{"compound": "α′-aluminium hydride", "system": "Al-site Ge (Ge_Al) (site 1 of 2), 1 in 18", "method": "DFT (r2SCAN)", "a-axis lattice constant [Å]": 6.489, "b lattice parameter [Å]": 11.17, "lattice parameter c [Å]": 6.603, "mean dopant–neighbour distance over the 6 closest atoms [Å]": 1.725, "atomic volume change ΔΩ/Ω_0 [%]": 2.252}
{"compound": "Sr-Pt-Ga-Al compound Sr₂Pt₂GaAl", "space_group": "No. 15", "system": "neutral Ga vacancy defect (Vac_Ga), 24-atom cell", "method": "DFT-PBEsol", "N(E) within ~0.4 eV of E_F [states/eV per atom]": 0.532}
{"compound": "Fe-Co compound Fe₅Co₃", "space_group": "No. 166", "method": "DFT (r2SCAN)", "a-axis lattice constant [Å]": 4.007, "lattice parameter c [Å]": 19.66}
{"compound": "wurtzite-derived zinc titanium nitride", "system": "(010)-oriented surface, 9.7 Å film", "method": "hybrid DFT (HSE06)", "surface energy per unit area [J m⁻²]": 1.72}
{"compound": "niobium cobalt carbide (Nb₃CoC₄)", "space_group": "No. 221", "method": "DFT-PBEsol", "bulk modulus [GPa]": 310}
{"compound": "yttrium nickel germanide (YNiGe)", "space_group": "No. 62", "system": "Y-site La (La_Y), 1 in 8", "method": "hybrid DFT (HSE06)", "substitution energy [eV]": 0.64}
{"compound": "UReB3", "space_group": "P63/mmc", "system": "Hf substituting for U, 1 in 6", "method": "r2SCAN+SOC", "remark": "doubtful: it includes the strain energy of another functional's geometry", "substitution energy [eV]": 0.27}
{"compound": "Al6N4PSb", "space_group": "Cm", "system": "neutral Al vacancy (site 1 of 6), 24-atom cell, from the pure elements", "method": "DFT (r2SCAN)", "defect formation energy [eV]": 2.39}
{"compound": "lutetium molybdenum oxide (Lu₂MoO₆)", "space_group": "No. 121", "system": "(101)-oriented surface, 15.4 Å film", "method": "hybrid DFT (HSE06)", "surface energy per unit area [J m⁻²]": 0.82}
{"compound": "Mo2SeTe3", "space_group": "Pm", "system": "sheet, 3 layers", "method": "HSE06+D3(BJ)", "remark": "doubtful", "electron work function [eV]": 4.48}
{"compound": "silver zinc vanadium oxide (AgZnVO₄)", "space_group": "No. 82", "method": "hybrid DFT (HSE06)", "cell volume per atom [Å3/atom]": 15.7}
{"compound": "Pd-Au-Bi compound Pd₂AuBi", "system": "(110) slab, about 9 Å thick", "method": "DFT-PBEsol", "a-axis lattice constant [Å]": 4.645, "b lattice parameter [Å]": 6.569, "mean distance to the closest neighbouring atom [Å]": 2.776, "distance between the outermost atomic planes [Å]": 7.496}
{"compound": "Rh5NiS8", "space_group": "I-4m2", "system": "neutral Ni-on-S antisite (next to 1 Ni and 3 Rh), 28-atom cell", "method": "DFT (r2SCAN)", "average nearest-neighbor outward relaxation at the defect site [Å]": 0.088, "maximum host-atom displacement Δr_max [Å]": 0.344}
{"compound": "titanium nickel silicide (TiNiSi)", "space_group": "No. 189", "system": "neutral Ni vacancy defect (Vac_Ni), 27-atom cell", "method": "DFT-PBEsol", "N(E) within ~0.4 eV of E_F [states/eV per atom]": 0.696}
{"compound": "yttrium copper arsenide (YCu₂As₂)", "space_group": "No. 164", "system": "(112̄0)-oriented surface, 4.0 Å film", "method": "N12", "electron work function [eV]": 4.07}
{"compound": "Li2AgAsS4", "space_group": "I-42m", "method": "DFT (r2SCAN)", "theoretical minimum direct energy gap [eV]": 2.146}
{"compound": "yttrium nickel silicide (YNi₃Si₂)", "space_group": "No. 191", "method": "r2SCAN-L", "theoretical band gap [eV]": 0.00}
{"compound": "Pd6CuGa", "space_group": "P4/mmm", "system": "neutral Ga-on-Cu antisite, 32-atom cell, from the pure elements", "method": "DFT-PBEsol", "defect formation energy [eV]": -1.56}
{"compound": "Ba₃Sr₃Mg₃ZnHg₂N₃", "space_group": "No. 47", "method": "DFT-PBEsol", "N(E) within ~0.4 eV of E_F [states/eV per atom]": 0.619, "highest phonon frequency at q = 0 for the cell used in the calculation [1/cm]": 566.2, "mixing energy relative to BaSrMgZnN and BaSrMgHgN in the Pmmm structure [meV atom⁻¹]": 1.398}
{"compound": "Ta-Al compound TaAl₇", "space_group": "No. 225", "method": "DFT-PBEsol", "N(E) within ~0.4 eV of E_F [states/eV per atom]": 0.614}
{"compound": "zirconium titanium tantalum silicide (ZrTiTa₂Si₈)", "space_group": "No. 38", "system": "neutral Ti antisite on the Si site (Ti_Si) (next to 4 Si, 2 Ta and 2 Ti), 36-atom cell", "method": "DFT (r2SCAN)", "average nearest-neighbor outward relaxation at the defect site [Å]": 0.069, "maximum host-atom displacement Δr_max [Å]": 0.296}
{"compound": "Ra2AuO3", "system": "(001) film, about 13 Å thick (on the ordered crystal's own axes)", "method": "hybrid DFT (HSE06)", "electron work function [eV]": 1.31}
{"compound": "Mg-Y-Ni-Cu compound MgYNiCu", "space_group": "No. 216", "method": "hybrid DFT (HSE06)", "N(E) within ~0.2 eV of E_F [states/eV per atom]": 0.563, "Fermi velocity averaged over the Fermi surface [10⁵ m/s]": 6.475}
{"compound": "Eu₂Mg₄SiGe₃", "space_group": "No. 38", "method": "DFT-PBEsol", "mass per unit volume [g/cm^3]": 4.998, "mean distance to the closest neighbouring atom [Å]": 2.725, "a-axis lattice constant [Å]": 6.130, "b lattice parameter [Å]": 6.123, "lattice parameter c [Å]": 11.46, "mean separation ⟨d⟩ between germanium and its 5 closest neighbors [Å]": 2.668}
{"compound": "AlSiP₃", "space_group": "No. 62", "system": "(100)-oriented surface, 5.9 Å film", "method": "HSEsol", "remark": "doubtful: the cells may differ in a second way, such as a distortion that only some of them made, so their differences needn't come from the stated change", "theoretical minimum direct energy gap [eV]": 1.931}
{"compound": "Hf-Pd-Sn compound Hf₂Pd₉Sn", "space_group": "No. 123", "method": "r2SCAN+SOC", "N(E) within ~0.4 eV of E_F [states/eV per atom]": 0.162}
{"compound": "NiAsS", "space_group": "Pca21", "system": "(100) surface, 11.2 Å film", "method": "r2SCAN+rVV10", "N(E) within ~0.2 eV of E_F [states/eV per atom]": 0.452}
{"compound": "Mg-Pd-Au compound Mg₄Pd₃Au", "space_group": "No. 166", "system": "(112̄0)-oriented surface, 4.5 Å film", "method": "DFT-PBEsol", "surface energy per unit area [J m⁻²]": 1.14}
{"compound": "ZrTiFe2Ir2Al2", "space_group": "P-4m2", "method": "DFT (r2SCAN)", "theoretical largest spacing between adjacent energy levels near the Fermi level [eV]": 0.552, "theoretical energy separation between the highest filled and lowest empty states [eV]": 0.552}
{"compound": "iron cobalt aluminum carbide (FeCo₂AlC)", "space_group": "No. 10", "system": "Fe-site Ni (Ni_Fe), 1 in 6", "method": "DFT-PBEsol", "substitution energy [eV]": 0.03}
{"compound": "Sc-W-Cr compound ScWCr₄", "space_group": "No. 216", "method": "DFT (LDA)", "N(E) within ~0.4 eV of E_F [states/eV per atom]": 0.795}
{"compound": "IrAu2Zn6", "space_group": "C2/m", "method": "DFT-PBEsol", "N(E) within ~0.4 eV of E_F [states/eV per atom]": 0.260}